Calculated properties

Sc2InGaO6 (space group P-3m1), -3% uniaxial strain along [0001]; HSE06 (remark: without LO-TO splitting); highest zone-center phonon frequency: 695 cm-1
MnNi7 (space group Fm-3m, No. 225); SevenNet-0 (machine-learned potential) (remark: without LO-TO splitting); highest zone-center phonon frequency: 316 cm-1
PtPdSn4 (space group P4/mmm, No. 123); r²SCAN (remark: without LO-TO splitting); highest zone-center phonon frequency: 170 cm-1
Hg5S3Te2 (space group I-4m2, No. 119); LDA (remark: without LO-TO splitting); highest zone-center phonon frequency: 260 cm-1
CsCdBiBr6 (space group P312, No. 149); SevenNet-0 (machine-learned potential) (remark: without LO-TO splitting); highest zone-center phonon frequency: 142 cm-1
InBiSe (space group P21/m, No. 11); r2SCAN+D3(BJ) (remark: without LO-TO splitting); highest zone-center phonon frequency: 209 cm-1
TaSe2 (space group R-3m, No. 166); LDA (remark: without LO-TO splitting); highest zone-center phonon frequency: 273 cm-1
Ba2AuBi (space group Fm-3m, No. 225); HSE06 (remark: without LO-TO splitting); highest zone-center phonon frequency: 84 cm-1
HgZn5S3Se3 (space group P3m1, No. 156); WC (remark: without LO-TO splitting); highest zone-center phonon frequency: 341 cm-1
CsCl-type FeAl; LDA (remark: without LO-TO splitting); highest zone-center phonon frequency: 368 cm-1
Li2Nb2Se3O (space group P3m1, No. 156); GGA-PBEsol (remark: without LO-TO splitting); highest zone-center phonon frequency: 481 cm-1
CsIn3Br4 (space group Cmmm, No. 65), on the lattice of TlIn3Br4; r²SCAN (remark: without LO-TO splitting); highest zone-center phonon frequency: 109 cm-1
BaSrO4 (space group Cmmm, No. 65), -1% biaxial strain in the (100) plane; GGA-PBEsol (remark: without LO-TO splitting); highest zone-center phonon frequency: 939 cm-1
BaNiO2 (space group Cmcm, No. 63); PET-OMat-S (machine-learned potential) (remark: without LO-TO splitting); highest zone-center phonon frequency: 540 cm-1
Sc6SiGeC2 (space group Fm-3m, No. 225), -0.8% biaxial strain in the (001) plane; HSE06 (remark: without LO-TO splitting); highest zone-center phonon frequency: 612 cm-1
InB3N4 (space group Cm, No. 8); GGA-PBEsol (remark: without LO-TO splitting); highest zone-center phonon frequency: 1218 cm-1
CsKCdO2 (space group C2/m); MACE-MPA-0 (machine-learned potential) (remark: without LO-TO splitting); highest zone-center phonon frequency: 444 cm-1
Al2BP3 (space group I-4m2, No. 119), +2.25% shear strain between [001] and [110]; GGA-PBEsol (remark: without LO-TO splitting); highest zone-center phonon frequency: 641 cm-1
SnPtMo2S8 (space group P-6m2); GFN1-xTB (tight binding) (remark: doubtful: it relaxed to a cell whose proportions differ from the given one's by over 8%; without LO-TO splitting); highest zone-center phonon frequency: 372 cm-1
Li3NbO4 (space group I4/mmm, No. 139); MACE-MPA-0 (machine-learned potential) (remark: without LO-TO splitting); highest zone-center phonon frequency: 684 cm-1
CaMg (space group Pm-3m, No. 221), on the lattice of CaZn; HSE12s (remark: without LO-TO splitting); highest zone-center phonon frequency: 261 cm-1
ZrTi2MoGe2 (space group P4mm, No. 99); GGA-PBEsol (remark: without LO-TO splitting); highest zone-center phonon frequency: 369 cm-1
CrC (space group Fm-3m), -1.6% biaxial strain in the (110) plane; PET-OMat-S (machine-learned potential) (remark: without LO-TO splitting); highest zone-center phonon frequency: 481 cm-1
MgPbSeS (space group P1, No. 1); r²SCAN (remark: without LO-TO splitting); highest zone-center phonon frequency: 366 cm-1